Calculated properties

Crystal & Case & Method & Remark & Quadrupole coupling C_Q of ¹⁷O [MHz] \\
\hline
a-InGaZnO$_4$ obtained at a quenching rate of 270 K ps⁻¹ & O atom (bonded to 3 In and 1 Ga; 2.72 Å from the defect) at an O vacancy holding one H (charge -1; as H on metal; the missing O was bonded to 2 In and 2 Zn; nearest metals Zn at 1.8 Å, In at 2.1 Å, Zn at 2.1 Å, In at 2.4 Å and Ga at 3.3 Å) & HSE06 on r2SCAN geometries & such values missed their lab check; a learned potential made the glass; it may ionize in a larger cell; metals trap two of the electrons, and in HSE06 such forms are almost never as stable as charge +1 & 2.59 \\